FeTaTe₂ (No. 156), magnetic moments in a 120° spiral; r²SCAN+D3(BJ) (remark: doubtful); ΔE vs. the FM-start solution -28.11 meV per Fe atom
ZnHg₅S₄Te₂ (No. 156); PBEsol; E_form -0.19 eV/atom
Al₃Fe₂RhZr₃ (No. 189); HSE06; calculated energy band gap 0.00 eV
CaBaPH (No. 186); optB88-vdW; electron band mass 1.27 mₑ
GaBN₂ (No. 160); PET-OMAD-S (machine-learned potential); E_form -0.59 eV/atom
PtIrGeSi (Pm); WC (remark: doubtful: it includes the strain energy of another functional's geometry); E_form -0.61 eV/atom
Cd₄PbSe₅ (No. 44), uniaxially strained by -1.5% along [001]; HSE12; calculated lowest direct bandgap 2.451 eV
InScSe₃ (No. 160); vdW-DF; atomic volume 29.2 Å³ per atom